First-principles data

r²SCAN+rVV10 predicts that the reaction Si-H* + SiCl4 → Si-SiCl3* + HCl on H–Si(110) (every top-layer Si singly H-terminated) (1.25 nm² cell) (remark: not checked against measurements) has a reaction energy (from the separated reactants to the adsorbed products) of 0.56 eV, a reaction energy (from the separated reactants to the separated products) of 0.77 eV and a desorption energy of the gaseous product of 0.22 eV.
RPBE on r²SCAN+rVV10 geometries gives a shorted metal-ferroelectric-metal structure of Pca2_1 Hf0.5Zr0.5O2(001) with W(110) as top and bottom electrodes (8 cation planes thick, ordered alloy, bcc W strained to fit the film, abrupt single-domain model, polarization counted from cubic fluorite, with W in place of all the outermost cations and 1 O added for each outermost cation at its top interface, polarized toward the top interface) (remark: not checked against measurements) a shift of the top interface's electron barrier from the stoichiometric interface's of -0.49 eV.
ωB97M-V//r²SCAN+rVV10 gives benzene adsorbed on Si0.5Ge0.5(100)-(2×1), with one H on each dimer atom (coverage 0.82 per nm², intact) (remark: not checked against measurements; one random arrangement of the alloy) an adsorption energy (negative if bound) of -0.35 eV.
r²SCAN-D4/SMD//B3LYP-D4 gives the aqueous cleavage of the Si-C bond of Si(OH)3-CH2SiH3 (a cluster model of SiC or SiCO) by acid hydrolysis with H3O⁺ (1 further explicit water, etchant at 1 mol/L, dissociative path) (remark: this method missed its lab check; with so few waters the separated reactants lie too high, so the etchant seems too reactive) a Gibbs energy of the reactant complex relative to the separated reactants (25 °C) of 19.2 kJ/mol, a Gibbs energy of the first transition state relative to the separated reactants (H transfer, 25 °C) of 139.7 kJ/mol, a Gibbs energy of the first intermediate relative to the separated reactants (with the bond whole, 25 °C) of 115.3 kJ/mol, a Gibbs energy of the second intermediate relative to the separated reactants (with the bond broken and nothing in its place, 25 °C) of 89.2 kJ/mol and a Gibbs energy of the product complex relative to the separated reactants (25 °C) of -33.4 kJ/mol.
PBEsol + Boltzmann transport gives HfNi2Si2 (I4/mmm) (remark: the same calculation in r2SCAN missed its lab check) an electron mean free path at 295 K, as ρλ over the phonon-limited resistivity (along a) of 7.72 nm, an electron mean free path at 295 K, as ρλ over the phonon-limited resistivity (along c) of 8.53 nm, a current-weighted electron mean free path at 295 K (along a) of 8.69 nm and a current-weighted electron mean free path at 295 K (along c) of 9.37 nm.
LAK predicts that LaNi2Si2 (I4/mmm) (r2SCAN structure) has a product ρλ of resistivity and mean free path (constant mean free path, along a) of 12.1 ×10⁻¹⁶ Ω m², a product ρλ of resistivity and mean free path (constant mean free path, along c) of 10.5 ×10⁻¹⁶ Ω m² and a product ρλ of resistivity and mean free path (constant mean free path, from the conductivity's mean over directions) of 11.5 ×10⁻¹⁶ Ω m².
ωB97M-V/SMD//B3LYP-D4 predicts that the aqueous oxidation of the Si-As bond of Si(OH)3-AsH2 (a cluster model of arsenic-doped silicon) by peracetic acid (3 further explicit waters, etchant at 1 mol/L, multistep oxidation) (remark: this method missed its lab check) has a Gibbs energy of the product complex relative to the separated reactants (25 °C) of -387.9 kJ/mol.
r²SCAN+rVV10 gives tungsten (110) surface, bare before adsorption, with 7.1 × 10¹⁴ F atoms/cm² adsorbed (0.85 nm² cell) (remark: from a provisional projection) a mean ICOHP of the intact back bonds to W before the modification (surface W bonded to 1 F of the added atoms) of -2.60 eV and a mean ICOHP of the intact back bonds to W after the modification (surface W bonded to 1 F of the added atoms) of -2.50 eV.
RPBE-D3//r²SCAN+rVV10 predicts that RuCp2 adsorbed on chlorinated rutile TiO2(110), with 2.6 terminal Cl and 2.6 bridging Cl per nm² (coverage 0.87 per nm², intact) (remark: not checked against measurements; the gap nearly closes, so it's sensitive to the cell and method; depends on the slab's thickness) has an adsorption energy (negative if bound) of -0.83 eV.
hybrid DFT (HSE06) gives Si on Ga's site next to interstitial O in β-Ga2O3 (C2/m) (in its lowest form at each charge) (remark: not checked against measurements) a relaxation volume (charge +1, Fermi level at the valence band top) of 6.9 Å³, a relaxation volume (charge +1, Fermi level at the conduction band bottom) of 14.3 Å³, a slope of the formation energy with tensile biaxial strain in the (001) plane (charge +1, Fermi level at the valence band top) of 17 meV/% and a slope of the formation energy with tensile strain under uniaxial stress along [100] (charge +1, Fermi level at the valence band top) of -5 meV/%.
DFT-LDA gives a 5-layer stack of BN in Ab Bc Ab Ca Ac stacking (sites lettered from the bottom, anions in capitals) (remark: not checked against measurements) a mean electrostatic potential at layer 2's atoms minus layer 1's (from the bottom) of 157.6 mV, a mean electrostatic potential at layer 3's atoms minus layer 2's (from the bottom) of -141.6 mV, a mean electrostatic potential at layer 4's atoms minus layer 3's (from the bottom) of -145.5 mV and a mean electrostatic potential at layer 5's atoms minus layer 4's (from the bottom) of -19.6 mV.
rev-vdW-DF2 gives the NH adlayer on the Si-terminated TiSi(210) surface (b < c < a) (0.97 nm² cell) (remark: not checked against measurements; the surface itself rearranges) a mean formation energy per adsorbate (14.4 per nm², against NH3(g) and H2(g)) of -0.36 eV, a mean formation energy per adsorbate (16.4 per nm², against NH3(g) and H2(g)) of -0.25 eV and a mean formation energy per adsorbate (18.5 per nm², against NH3(g) and H2(g)) of -0.06 eV.